{"compound": "In5GaAl2P8", "space_group": "Fmm2", "method": "revPBE+D3(BJ)", "remark": "doubtful: it includes the strain energy of another functional's geometry", "mixing enthalpy with respect to I4̄2m In₃AlP₄ and I4̄2m Ga₃AlP₄ [meV atom⁻¹]": 9.729}